At the r²SCAN level, Hf on Si's site next to a vacancy of Si in α-quartz SiO2 (P3221) (charge 0, atom: O with 2 O at 1.44 to 1.48 Å and 1 Hf at 2.44 Å, part of the defect) shows an O Bader charge q (ground state) of -0.14 e and a defect-induced change in the Bader charge on oxygen of 1.48 e.